Simulation summary

An O atom (bonded to 2 In and 1 Zn; to 3 In without the defect; 2.53 Å from the defect) at interstitial H (charge +1; as a hydroxyl; nearest metals Zn at 2.5 Å, In at 2.6 Å, In at 2.6 Å, In at 2.7 Å and Ga at 2.9 Å) in amorphous InGaZnO4 of low density (5.53 g/cm³) was studied in LAK on r²SCAN geometries (remark: such values missed their lab check; a learned potential made the glass), where its quadrupole coupling C_Q of ¹⁷O equals 3.63 MHz.